We ran r2SCAN+D3(BJ) on Pb2SiGeO8 in Pm (remark: doubtful: it includes the strain energy of another functional's geometry) and found that its energy of mixing from PbSiO4 and PbGeO4 in the Pmn21 structure is 2.192 meV/atom.